Q: What does r²SCAN give for orthorhombic SmNiSi3 (Cmmm, orthorhombic) (remark: 4f moments left out)?
A: The net moment is 0.00 μB/atom.

Task: estimate the r²SCAN+rVV10 result for Zr4Sb3 (I-43d).
Answer: energy of the cheapest swap of two unlike atoms 4.00 eV

Q: What does r²SCAN+rVV10 give for a (010)-oriented orthorhombic TaNi5 surface (Cmmm, orthorhombic) (NM calculation)?
A: The surface energy is 2.64 J/m2.

Task: estimate the r²SCAN+rVV10 result for tetragonal lanthanum oxytelluride (I4/mmm, tetragonal).
Answer: elongation of the equilibrium shape 1, flatness of the equilibrium shape 1.32, mean surface energy of the equilibrium shape 0.898 J/m², formation energy of a 5 nm particle -3.177 eV per atom and sphericity of the equilibrium shape 0.91

Q: What does r²SCAN give for Ti3SnC (Pm-3m) (no spin)?
A: The volume is 15.1 Å³/atom.

Q: What does evGW0 from r²SCAN give for monoclinic SrHfGeO5 (C2/c, monoclinic)?
A: The least direct gap by evGW0 is 6.64 eV.

Task: estimate the r²SCAN result for a (100)-oriented tetragonal RuIn2 surface (P4/mmm, tetragonal).
Answer: work function 4.11 eV

Q: What does r²SCAN give for orthorhombic CZSiS (Pmn21, orthorhombic)?
A: The mean electron mass is 0.30 m_e.